Calculated properties

| crystal | space group | case | theory | remark | result | measured |
|---|---|---|---|---|---|---|
| PbGe<sub>2</sub>SnTe<sub>5</sub> | P3m1 | - | SCAN | doubtful | average DOS within approximately ±0.2 eV of the Fermi level 0.454 states/eV per atom | - |
| Fe4P | P-43m | - | PET-OMat-S (machine-learned potential) | - | elastic modulus C<sub>11</sub> 17.67 GPa; elastic modulus C<sub>12</sub> 130.5 GPa; elastic modulus C<sub>44</sub> -1213 GPa | - |
| Pb<sub>4</sub>SSe<sub>3</sub> | Pmm2 | - | GW (G₀W₀@PBEsol) | doubtful: the step to a band edge, which was taken from another method's bands, may not hold here | calculated electronic band gap 0.48 eV | - |
| Ba<sub>2</sub>LaNbO<sub>6</sub> | C2/m | +1.5% [001] uniaxial strain | GGA-PBE | - | strain energy E<sub>s</sub> 1.650 meV atom⁻¹; stress along the uniaxial loading direction (positive for tension) 2.227 GPa | - |
| HfNiSi<sub>2</sub> | Pmn2<sub>1</sub> | biaxially strained by +0.75% in the (001) plane | GGA-PBEsol | - | maximum first-shell bond length around nickel 2.573 angstrom; ε<sub>⊥</sub> (normal to the (001) plane) -0.590 % | - |
| Ga<sub>5</sub>AlP<sub>4</sub>As<sub>2</sub> | P3m1 | - | PET-OMat-S (machine-learned potential) | without LO-TO splitting | ω<sub>max</sub>(Γ) 430 cm^-1 | - |
| ordered In0.5Ga0.5AlO3 | Cm | biaxially strained by -1.5% in the (010) plane | PET-OMat-S (machine-learned potential) | - | strain energy E<sub>s</sub> 5.248 meV atom⁻¹; average in-plane stress (tensile positive) -5.044 GPa | - |
| Ge2SeTe | - | sheet, +2% biaxial strain in its plane | DFT-LDA | - | m<sub>e</sub>* 0.16 m₀ | - |
| SrCoMn<sub>2</sub>O<sub>6</sub> | C2/m | - | r2SCAN meta-GGA | - | maximum atom-resolved spin moment 3.410 μ_B | - |
| MgCrPBr | Pmm2 | +3% shear strain between [010] and [001] | DFT-LDA | - | total magnetic moment per atom 1.00 μ_B/atom | - |
| wurtzite gallium phosphide | - | - | GLLB-SC | - | m<sub>e</sub>* 0.19 m₀ | GaP (F-43m): electron mass = 0.25 m_e (n-type, cyclotron mass, B along [100], pulsed-field cyclotron resonance) |
| rocksalt aluminum nitride | - | - | rev-vdW-DF2 | - | polycrystalline Poisson's ratio ν (Hill average) 0.155; speed of sound (longitudinal, polycrystalline) 11.59 km/s; transverse wave speed c<sub>T</sub> in a polycrystalline solid 7.408 km/s; θ<sub>D</sub>^el 1192 K | AlN (hexagonal, P63mc): Poisson's ratio = 0.25 (ceramic); AlN (wurtzite, P63mc): longitudinal speed of sound = 10127 m/s, transverse speed of sound = 6333 m/s, Debye temperature = 1150 K |
| Ba<sub>2</sub>PbSn<sub>3</sub>O<sub>9</sub> | P4/mmm | under an applied pressure of 2.5 GPa | mBJ | doubtful | harmonic mean of the directional hole effective masses 1.742 m₀ | - |
| BaSrRu<sub>2</sub>O<sub>6</sub> | Amm2 | - | MACE-MPA-0 (machine-learned potential) | - | V/N 13.2 Å^3/atom | - |
| CoCu<sub>3</sub> | Pmmm | +3% biaxial strain parallel to (001), zero out-of-plane strain | SevenNet-l3i5 (machine-learned potential) | - | strain energy E<sub>s</sub> 25.35 meV atom⁻¹; average in-plane stress (tensile positive) 10.76 GPa | - |
| In2GaAl3N6 | P31m | +2.4% uniaxial strain along [0001] | r2SCAN meta-GGA | - | harmonic mean of the directional hole effective masses 0.483 m₀ | - |